Computed values

Q: What does r²SCAN give for V<sub>3</sub>SnO<sub>8</sub> [P2] (+2.25% biaxial strain in the (100) plane, other dimensions held)?
A: The magnetic moment per atom is 0.25 μB per atom.

Q: What does r²SCAN give for YFeSn [P4/nmm] (on the lattice of YFeGe) (remark: doubtful: the cells may be in different spin or electronic states, so their differences needn't come from the stated change)?
A: The magnetic moment per atom is 0.90 μB per atom.

Q: What does LDA give for Ti<sub>2</sub>CoAl<sub>5</sub> [P4/mmm] (remark: doubtful: the smearing may have much effect on the result)?
A: The magnetic moment per atom is 0.00 μB per atom.

Task: estimate the BEEF-vdW result for tetragonal spinel ZnV<sub>2</sub>O<sub>4</sub>.
Answer: magnetic moment per atom 0.00 μB per atom

Task: estimate the OFR2 result for B2 MnPd [Pm-3m] (+2.4% biaxial strain in the (001) plane, other dimensions held) (remark: not the ground state).
Answer: magnetic moment per atom 2.24 μB per atom

Q: What does r²SCAN give for FeRh<sub>4</sub>AuGa<sub>2</sub> [P4/mmm] (+3% biaxial strain in the (001) plane)?
A: The magnetic moment per atom is 0.63 μB per atom.

Q: What does PBEsol give for WCr2PtN [P4/mmm]?
A: The magnetic moment per atom is 0.00 μB per atom.

Q: What does LDA give for Ni<sub>8</sub>N [Fm-3m] (+0.5% uniaxial strain along [001])?
A: The magnetic moment per atom is 0.23 μB per atom.

Q: What does PBEsol give for CaEu<sub>2</sub>Al<sub>6</sub>Ge<sub>6</sub> [P-31m] (-3% biaxial strain in the (0001) plane)?
A: The magnetic moment per atom is 0.92 μB per atom.

Q: What does MS1 give for Ru<sub>2</sub>Ir<sub>9</sub>Co [P4/mmm] (+2.4% biaxial strain in the (001) plane, other dimensions held) (remark: doubtful)?
A: The magnetic moment per atom is 0.14 μB per atom.

Task: estimate the LDA result for FeAg<sub>8</sub> [I4/mmm].
Answer: magnetic moment per atom 0.32 μB per atom

Task: estimate the HSE06 result for TmTlTe<sub>2</sub> [R-3m] (remark: not the ground state).
Answer: magnetic moment per atom 0.50 μB per atom

Q: What does r2SCAN+rVV10 give for Co5Si6 [Immm]?
A: The magnetic moment per atom is 0.29 μB per atom.

Experiment gives Co0.6Ni0.4 (alloy, Fm-3m) a saturation moment per atom of 1.33 μB.
Q: What does r2SCAN+rVV10 give for Co3Ni2 [P4/mmm]?
A: The magnetic moment per atom is 1.40 μB per atom.

Q: What does PBEsol+SOC give for VReFe<sub>4</sub> [F-43m]?
A: The magnetic moment per atom is 0.94 μB per atom.

Q: What does PBEsol give for TiFe<sub>4</sub>Ir [F-43m] (+2.4% uniaxial strain along [001])?
A: The magnetic moment per atom is 1.15 μB per atom.

Q: What does TASK give for Mn<sub>2</sub>Ir<sub>4</sub>InAl [P4/mmm]?
A: The magnetic moment per atom is 1.07 μB per atom.

Q: What does HSE06 give for Li<sub>3</sub>GdSb<sub>2</sub> [P-3m1]?
A: The magnetic moment per atom is 1.17 μB per atom.

Task: estimate the TM result for VWFe [P4/nmm] (remark: doubtful).
Answer: magnetic moment per atom 0.54 μB per atom

Task: estimate the HSE06 result for MnPd3 [P63/mmc].
Answer: magnetic moment per atom 1.24 μB per atom

Q: What does HSE06 give for V2Cu3Pd3 [Fmmm]?
A: The magnetic moment per atom is 0.69 μB per atom.

Q: What does N12 give for MnRu<sub>3</sub>Al<sub>2</sub> [P4/mmm] (remark: not the ground state)?
A: The magnetic moment per atom is 0.36 μB per atom.

Q: What does WC give for LaMn2GeSi [I4mm] (+1% biaxial strain in the (001) plane)?
A: The magnetic moment per atom is 0.70 μB per atom.

Task: estimate the WC+U result for MgVSe2 [C2/m].
Answer: magnetic moment per atom 0.00 μB per atom